Simulation summary

With ωB97M-V/SMD//B3LYP-D4 with no outer waters, we obtain for [CuF3(H2O)]⁻ dissolved in water (square planar, doublet) a lowest Cu–F Wiberg bond index of 0.23, a largest WBI among the Cu–F bonds of 0.24 and a Cu–OH2 Wiberg bond index of 0.15. Calculations on [CuF2(OH)(H2O)]⁻ dissolved in water (square planar, doublet) with ωB97M-V/SMD//B3LYP-D4 with no outer waters yield a lowest Cu–F Wiberg bond index of 0.21, a largest WBI among the Cu–F bonds of 0.23, a WBI(Cu–OH) of 0.31 and a Cu–OH2 Wiberg bond index of 0.14.